DFT results

| Compound | Symmetry | Case | Method | Remark | Result |
|---|---|---|---|---|---|
| polar Pca2₁ ZrO2 containing Co on 6.25% of cation sites together with compensating O-site vacancies on 3.12% of O sites | - | no applied stress, one quasirandom Zr30Co2O62 supercell, single-domain homogeneous reversal by way of the T phase (P4_2/nmc) | r2SCAN+rVV10 | not checked against measurements | energy of the reversed state relative to the start, with the dopants left in place 15.0 meV per formula unit; spontaneous polarization (half the charge switched along c) 44.8 μC/cm² |
| stepped Mo(321) with one Mo atom at a depth of 2.3 Å replaced by N | - | N displaced from the lattice site after relaxation | rev-vdW-DF2 | this method missed its lab check on pure metals; a host atom moved far off its site | substitution energy (N taken from gaseous NH3 minus 3/2 H2, Mo returned to solid Mo) 1.03 eV; segregation energy (from the like site 4.0 Å deep, negative if this site is favored) -1.18 eV |
| amorphous multicomponent oxide with In, Ga and Zn cations in a mole ratio of 2:1:3 | - | O atom (bonded to 1 In, 1 Ga and 1 Zn at 1.86 to 2.22 Å), undefected host, quenched structure no. 2 | r2SCAN with semicore states | such values missed their lab check; a learned potential made the glass | quadrupole coupling C_Q of ¹⁷O 4.42 MHz |
| Si2=N• dangling bond near the Si2N2O/Si(001) interface | - | 4.6 Å into the amorphous Si2N2O from interface 1, total charge 0, reaction: N• + H2 → N-H + H | LC-ωPBE | one path at one site in one model; not checked against measurements | reverse barrier 0.72 eV |
| bare TiN(100) surface | - | reaction RuCp2 → C10H9Ru* + H* (by C-H scission, on the surface's metal atoms; RuCp2 = bis(cyclopentadienyl)ruthenium) at a full inhibitor layer of bis(dimethylamino)dimethylsilane (bound by SiMe2(NMe2)2 → SiC4H12N* + C2H6N*; 1.1 per nm²), less one molecule per cell,, simulation cell cross-section 1.78 nm² | r2SCAN+rVV10 | an unconfirmed saddle | Bader charge of the reacting Ti atom at the transition state 1.88 e; Bader charge of the reacting C atom at the transition state -0.44 e; Bader charge of the reacting H atom at the transition state 0.35 e |
| bixbyite In2O3 | Ia-3 | vacancy of In, charge +1, spin 1, on the In site with 6 O at a mean 2.19 Å, about C1 symmetry, nucleus: In with 6 O at 2.11 to 2.23 Å, 2.18 Å from the atom with the most spin | PBEsol on HSE06 geometries | a lower, rearranged state exists; the state is in doubt | quadrupole coupling eQVzz/h of ¹¹⁵In 160 MHz; net spin on the atom (in its Voronoi cell) -0.006 electrons |
| cubic AlMo3 | #223 | free-standing (111) slab, 0.75 nm thick,, 11 atomic layers, symmetric Al termination | DFT (r2SCAN) | - | density of states at the Fermi level 0.616 states/(eV atom) |
| amorphous multicomponent oxide with In, Ga and Zn cations in a mole ratio of 1:2:1 | - | In atom (neighbours O at 2.11, 2.12, 2.16, 2.16 and 2.21 Å; nearest metal Zn at 3.12 Å; 3.65 Å from the defect) at an O vacancy holding one H (charge 0; as H on metal; the missing O was bonded to 3 In and 1 Ga; nearest metals Ga at 2.2 Å, In at 2.4 Å, In at 2.5 Å, In at 2.6 Å and Zn at 3.1 Å) | LAK on r2SCAN geometries | a learned potential made the glass; it may ionize in a larger cell; this form is never the stable one in HSE06 | net s spin on the atom (in its PAW sphere) 0.002 electrons; net p spin on the atom (in its PAW sphere) 0.000 electrons; net d spin on the atom (in its PAW sphere) 0.000 electrons |
| α-cristobalite SiO2(101) with 4.9 single silanols per nm² | - | reaction O-SiMe3* + H → O-SiMe2* + CH4 (ligand's removal by a hydrogen atom; following O-H* + SiMe3(NMe2) → O-SiMe3* + HNMe2; the grafted Si is bonded to one O of the surface), 1.63 nm² cell | ωB97M-V//r2SCAN+rVV10 with a CCSD(T) cluster correction | not checked against measurements; a lower path may exist | activation barrier (from the adsorbed state) 1.26 eV; transition-state energy (relative to the separated reactants) 1.25 eV; reverse barrier (from the adsorbed products) 1.96 eV |
| electron-induced loss of a singly charged chlorine cation from gas-phase NiCl2(PH3) leaving neutral NiCl(PH3) and 2 free electrons | - | - | r2SCAN-D4//ωB97X-D3(BJ) | not checked against measurements; the double hybrid and the other functionals disagree | thermochemical threshold energy at 0 K 16.18 eV |
| (11-20) 4H-SiC with a nitrided SiO2 dielectric | - | C atom (bonded to 3 Si at 1.79 to 1.80 Å; 0.0 Å from the defect's centre; 0.7 Å into the 4H-SiC from the interface) at a C dangling bond (backed by three Si) (charge -1; 0.7 Å into the 4H-SiC from the interface) in a stack | HSE06 ΔSCF | atoms' shifts narrowly missed their lab check; one small model of the interface | core-level C 1s binding-energy shift (relative to the mean line inside the 4H-SiC without the defect) -2.06 eV |
| amorphous Al2O3 with 7.2×10¹⁴ OH/cm² | - | reaction C5H15N2Si* + H* → CH4 + C4H12N2Si* at a full inhibitor layer of tris(dimethylamino)(methyl)silane (bound by SiMe(NMe2)3 + H* → SiC5H15N2* + C2H7N; 1.8 per nm²), simulation cell cross-section 1.11 nm² | transition-state theory on r2SCAN+rVV10 | this method missed its lab check on layers' densities and losses; one patch of a glass that a learned potential made; the slab has a lower form; with estimated vibrations | log10 of the prefactor of the forward reaction in s⁻¹ (250 °C) 14.0; log10 of the rate constant of the forward reaction in s⁻¹ (250 °C) -1.1 |